Calculated properties

alpha-alumina, F_O–La_Al center, charge -1 by r²SCAN -> Bader charge of Al (one atom 2.0 Å from the defect's centre) 2.46 e, Bader charge of Al (one atom 2.3 Å from the defect's centre) 2.45 e, Bader charge of O (one atom 2.4 Å from the defect's centre) -1.62 e, Bader charge of O (one atom 2.5 Å from the defect's centre) -1.62 e, Bader charge of Al (one atom 2.5 Å from the defect's centre) 1.50 e, Bader charge of O (one atom 2.6 Å from the defect's centre) -1.66 e
AlN(0001), with OH on three in four of the top Al atoms and H2O on the rest, Al atom (bonded to 3 Cl, and to 3 O of the surface) of intact adsorbed AlCl3, coverage 1.00 per nm² by r2SCAN on r2SCAN+rVV10 geometries (remark: the slab has an unscreened polarization field; the surface is metastable, as it has a lower form; a bond of the surface opens) -> Bader charge of Al (ground state) 2.48 e, Bader charge of Al (with the core hole, counting its charge) 2.72 e, adsorbate's gain of Bader electrons with the core hole (which overstates the charge transfer) 0.28